Simulation summary

crystal & symmetry & theory & remark & mixing enthalpy with respect to Fm$\bar{3}$m LiCl and Fm$\bar{3}$m LiI [meV atom⁻¹] \\
\hline
Li$_4$I$_3$Cl & Pm$\bar{3}$m & rev-vdW-DF2 & doubtful: it includes the strain energy of another functional's geometry & 56.40 \\